- GaAl3P4 (space group P-43m), Ag on Ga's site, an ordered alloy: HSE emission width at 300 K (electron capture at charge -1) 0.25 eV
- ordered Mg0.5Zn0.5Se (space group #115), germanium replacing magnesium, ordered alloy: DD-RSH-CAM (remark: a charge may not be stable) emission width at 300 K (hole capture at charge +1) 0.48 eV
- CuAu-ordered GaAlAs2 (space group P-4m2), Ir on Ga's site, an ordered alloy: DD-RSH-CAM emission width at 300 K (hole capture at charge -1) 0.22 eV
- ordered In0.25Al0.75P (space group #215), nitrogen interstitial defect, ordered alloy: HSE (remark: a lower state may be missing; this method missed its lab check on levels) emission width at 300 K (hole capture at charge -1) 0.46 eV
- rhombohedral TiBaO3, platinum replacing barium: HSE emission width at 300 K (electron capture at charge +1) 0.70 eV
- ordered In0.25Al0.75As (space group #215), tungsten replacing indium, ordered alloy: HSE emission width at 300 K (hole capture at charge 0) 0.24 eV
- GaAlSb2 (space group P-4m2), Pt on Al's site, an ordered alloy: HSE (remark: a charge may not be stable) emission width at 300 K (electron capture at charge 0) 0.21 eV
- ordered Ga0.125Al0.875N (space group #8), niobium replacing aluminum, alloy with ordered site occupancy, 4b crystallographic site with 4 adjacent nitrogen atoms, 1.89 Å away on average: DD-RSH-CAM emission width at 300 K (hole capture at charge +1) 0.66 eV